Computed values

formula, space group, case, method, remark, result
monoclinic HfO2, -, "lutetium-for-hafnium substitution complexed with a tungsten-for-hafnium substitution, charge -1, spin 1, about C1 symmetry, nucleus: Lu with 7 O at 2.15 to 2.35 Å, part of the defect, 3.3 Å from the atom with the most spin", PBEsol on HSE06 geometries, -, local spin population from Voronoi analysis 0.003 electrons
zinc-blende CdTe, F-43m, "hydrogen interstitial complexed with a hydrogen interstitial, charge 0, D2d symmetry", RPBE at r2SCAN's lattice, -, "hydrogen–hydrogen bond distance in the defect centre (cell of 64 sites, Brillouin zone sampled at one point) 0.749 Å"
C, Fd-3m, "nitrogen interstitial, charge 0, C2v symmetry", PBEsol at r2SCAN's lattice, -, defect bond length d_N-C (shortest) 1.274 Å
In3AlAs4, P-43m, "Bi on In's site, an ordered alloy", G₀W₀@r2SCAN + r2SCAN+rVV10 relaxation energies, "spin-orbit coupling matters here, and is left out; a charge may not be stable; not converged with the cell's size; not checked against measurements", trap level Et − Ev (+1/+2) 0.33 eV
amorphous InGaO_x (In/Ga = 1/2), -, "Ga atom (with a share of the trapped electrons; neighbours O at 1.88, 1.88 and 1.93 Å; nearest metal Ga at 2.78 Å; 1.5 Å from the defect) at an O vacancy (charge 0; the missing O was bonded to 2 In and 2 Ga; nearest metals Ga at 1.5 Å, In at 1.8 Å, In at 2.2 Å, Ga at 2.5 Å and Ga at 3.7 Å)", DFT-r2SCAN, such values missed their lab check; a learned potential made the glass, ⁷¹Ga quadrupolar coupling constant C_Q 22.9 MHz; asymmetry parameter η of the electric field gradient tensor 0.39
amorphous In-Zn oxide (In:Zn = 1:5), -, "Zn atom (bonded to 4 O at 1.94 to 2.13 Å), defect-free, quenched sample 5", LAK on r2SCAN geometries, such values missed their lab check; a learned potential made the glass, C_Q (e²qQ/h) of ⁶⁷Zn 27.1 MHz
H2SO5 oxidation of the Si–H bond in Si(OSiH3)3-H in water (cluster model of native oxide on Si), -, "3 further explicit waters, etchant at 1 mol/L, its parts already together, multistep oxidation", PBE0-D3(BJ)/SMD//B3LYP-D4, this method missed its lab check; a structure keeps a stray imaginary mode, G(TS1) − ΣG(isolated reactants) at 25 °C (Si–O bond formation and 2 H transfers) 90.4 kJ mol⁻¹
an O vacancy with added F near the interface of Hf0.5Zr0.5O2/SiO2 on Si(001), -, "0.1 Å into the amorphous Hf0.5Zr0.5O2 from interface 2, the first interface of SiO2 with Hf0.5Zr0.5O2", DFT-HSE06, one site in one model; the defect moves or rebonds away from this site; includes a wider rearrangement of the stack; a lower state of another sort isn't counted; a lower structure may be missing; not checked against measurements, energy required to remove F as a free atom with EF at the top of the Si valence band 4.79 eV; fluorine binding energy referenced to the free atom for a Fermi level in the middle of the silicon band gap (positive when bound) 5.35 eV
non-crystalline In–Ga–Zn oxide with [In]:[Ga]:[Zn] = 3:2:1, -, "O atom (bonded to 2 In and 1 Zn; 3.61 Å from the defect) at an O vacancy (charge +2; the missing O was bonded to 1 In, 2 Ga and 1 Zn; nearest metals In at 2.3 Å, Ga at 2.3 Å, Ga at 2.4 Å, Zn at 2.9 Å and Ga at 3.0 Å)", DFT-r2SCAN, "not checked against measurements; a learned potential made the glass; without the cell's charged background, about 0.2 eV higher per unit of positive charge; with the core hole its sign may differ", initial-state ΔBE(O 1s) vs. the O mean in the defect-free film 0.00 eV; initial-state chemical shift of the O 1s XPS binding energy from the same atom's defect-free value 0.20 eV
diamond cubic Si, Fd-3m, "substitutional sulfur complexed with substitutional sulfur, charge +1, spin 1/2, about D3d symmetry, nucleus: Si with 4 Si at 2.35 to 2.37 Å, 3.8 Å from the atom with the most spin, mean of 12 alike", DFT-HSE06, probably depends on the cell's size; sensitive to the k-mesh; the isotropic part lacks core polarization, A_iso(²⁹Si) -12.5 MHz; ²⁹Si dipolar hyperfine coupling T (A∥ = a_iso + 2T) -0.52 MHz
Mo2C, Pbcn, "dissolved Ag, rich limits set by the pure elements or spontaneous vacancies, ignoring other compounds", optB86b-vdW on r2SCAN geometries, the same calculation in r2SCAN missed its lab check, "Mo-rich equilibrium activation enthalpy of diffusion via V_Mo, with its most stable site as the zero of energy 5.25 eV; activation energy for Mo-vacancy-mediated diffusion at equilibrium under C-rich conditions, referenced to the most stable site 4.97 eV"
zinc-blende InP, F-43m, "Hf on In's site, charge +1, atom: P with 1 Hf at 2.50 Å and 3 In at 2.60 to 2.61 Å, 2.5 Å from the defect", HSE06 ΔSCF on r2SCAN geometries, "such values missed their lab check, which had only other elements; one k-point can split like atoms by about 0.3 eV", "EB(P 2p) − EB(P 2p, perfect crystal) 0.23 eV"
reconstructed β-Si3N4(0001) without any termination, -, "one impact of a neutral 25 eV Ar atom, incident along the normal, aimed at a point 0.1 Å from the highest Si atom, on a line that passes 0.10 Å from Si 0.6 Å below the top and 1.66 Å from N at the top, slab at 0 K, depths below the host's highest atom, negative above it", r2SCAN molecular dynamics, "one trajectory, not a mean", lattice kinetic energy of the slab at time 56.2 fs 6.94 eV; lattice kinetic energy of the slab at time 75.4 fs 6.05 eV; lattice kinetic energy of the slab at time 95 fs 7.34 eV; lattice kinetic energy of the slab at time 114.5 fs 10.46 eV; lattice kinetic energy of the slab at time 154.8 fs 6.62 eV; lattice kinetic energy of the slab at time 196.5 fs 5.29 eV
the reaction SiHCl3* → SiHCl2* + Cl* on Si-terminated TaSi2(10-12) precovered with 6.5 I per nm², -, 1.53 nm² cell, r2SCAN+rVV10//rev-vdW-DF2, "not checked against measurements; the surface itself rearranges; an adsorbed state may be short-lived; the layer rearranges into a higher form than its reference, and a lower one may exist; the search may have missed a lower arrangement of the layer", energy of reaction with all species adsorbed separately 1.03 eV
zinc-blende GaP, F-43m, "O on P's site next to Si on Ga's site, charge 0, Cs symmetry, local vibrational mode: the 3rd highest of 6", HSE06 at r2SCAN's lattice, -, harmonic frequency calculated in the 64-atom host supercell with one k-point 448 cm^-1
silicon dangling bond back-bonded to three silicon atoms near the interface of SiO2 with Si(001), -, "0.7 Å into the Si from interface 2, total charge 0, reaction: Si-F + H2O → Si-OH + HF", r2SCAN + harmonic transition-state theory, "one path at one site in one model; only H's modes are counted, with one too many at the saddle; no tunnelling; not checked against measurements", deuterium kinetic isotope effect (kH/kD) on the forward rate constant at 125 °C 2.4; deuterium kinetic isotope effect (kH/kD) on the forward rate constant at 400 °C 1.6; reverse H/D kinetic isotope effect at 125 °C 1.9; reverse H/D kinetic isotope effect at 400 °C 1.4